Computed values

Q: What does WC give for Zr6RuCd2 (space group P-62m)?
A: The calculated band gap is 0.00 eV.

Task: estimate the LDA result for Co5Ni3 (space group Cmmm) (+2.25% uniaxial strain along [100]).
Answer: DOS near EF (about ±0.2 eV) 1.156 states/eV per atom, spin polarization P close to the Fermi level -71.51 % and maximum site-projected spin moment 1.629 μ_B

Task: estimate the PET-OMAD-S (machine-learned potential) result for Cu2Sn3GeTe6 (space group C2/m).
Answer: lowest ω_opt(Γ) (< 0 if imaginary) 37.31 cm^-1

Q: What does MACE-MPA-0 (machine-learned potential) give for MgZr3N (space group Pm-3m)?
A: The K0 is 123 GPa.

Q: What does BLYP give for LuAuOS (space group Cmme)?
A: The calculated band gap is 0.45 eV.

Task: estimate the LDA result for simple cubic elemental phosphorus (P = 5 GPa).
Answer: DOS near EF (about ±0.2 eV) 0.296 states/eV per atom and average band velocity magnitude at EF 16.09 10⁵ m/s

Task: estimate the HISS result for MgCd2Y3Au2Ag (space group Ama2).
Answer: DOS near EF (about ±0.4 eV) 0.538 states/eV per atom

Task: estimate the r2SCAN result for Cd3Mg2Se3Te2 (space group R3m) (P = 4 GPa).
Answer: DOS near EF (about ±0.2 eV) 0.111 states/eV per atom

Task: estimate the PET-OMat-S (machine-learned potential) result for Ti2MnAu2CoAl2 (space group P-4m2).
Answer: shear modulus (VRH average) 49.70 GPa, isotropic Young's modulus in the Voigt–Reuss–Hill (VRH) scheme 133.2 GPa, C11 169.0 GPa, C12 119.8 GPa, C13 119.7 GPa and C33 201.3 GPa

Task: estimate the r2SCAN result for Hf5AlC2 (space group P-6m2).
Answer: volume 17.1 A^3/atom

Q: What does r2SCAN give for UAl3 (space group Pm-3m) (+0.75% uniaxial strain along [001]) (remark: not the ground state; doubtful)?
A: The lowest ω_opt(Γ) (< 0 if imaginary) is 165.0 cm^-1.

Task: estimate the PBEsol result for thortveitite-type zinc pyrovanadate (-3% (001) biaxial strain) (remark: doubtful: it relaxed to a cell whose proportions differ from the given one's by over 8%).
Answer: average electron effective mass 1.30 mₑ